Computed values

Calculations on rhombohedral CdSiCTe(11-20) (R3m, rhombohedral) (5.8 Å thick) with DFT-r2SCAN yield a CBM depth below vacuum of 4.44 eV.
Calculations on a 2D sheet of orthorhombic chromium sulfur bromide (CrSBr) (Pmmn, orthorhombic) (1 ML) with rev-vdW-DF2 yield a CBM depth below vacuum of 5.50 eV.